1. α-cristobalite SiO2(101) with 4.9 single silanols per nm², etch step (*O)3Zr(OH) + HF(g) + H2O(g) → (*O)3ZrF + H2O(g) + H2O(g) (HF replacing OH, with H2O as the proton's relay; Zr in place of the reacting Si atom), 1.63 nm² cell: r2SCAN+rVV10 (remark: the saddle covers only a later part of the step; the saddle may be that of another motion; so low a frequency is only rough) lower limit of the transition-state imaginary vibrational frequency 84 cm⁻¹
2. hydrogen-terminated Si(110) surface, reaction GeH3SiH3(g) + H* → SiH3* + GeH4(g) (exchange with a surface group; the molecule's Si atom gives one of its own H atoms to the leaving group, and takes the surface's) at a surface Si atom, 1.25 nm² surface cell: r2SCAN+rVV10 (remark: so low a frequency is only rough) lower limit of the transition-state imaginary vibrational frequency 65 cm⁻¹